DFT results

With HSE06, we obtain for ZnBe2N2 (space group #115) a theoretical smallest valence-to-conduction band separation at the same k-point of 4.34 eV and a ρ of 4.42 g cm⁻³.